Simulation summary

compound; space group; case; functional; remark; Marcus barrier height for hole trapping at the defect with charge 0 [eV]
diamond cubic elemental silicon; No. 227; sulfur–vacancy pair (SSi–VSi), M_tot = 1 μ_B at q = +1, M_tot = 0 μ_B at q = 0; HSE06; "the spin is unsure; other motions may carry the capture; the carrier moves to other atoms on the way, and a lower barrier may exist; such barriers missed their lab check, and real ones can be far lower"; 0.07